DFT results

With HSE06 hybrid DFT, we obtain for CaZrSiGeO7 (P1) a longest Ca bond length in the first coordination shell of 2.692 Å.
With r2SCAN meta-GGA, we obtain for CaCoIn (Pnma, No. 62) (P = 1.5 GPa) a longest Ca bond length in the first coordination shell of 3.269 Å and a volume change of -2.159 %.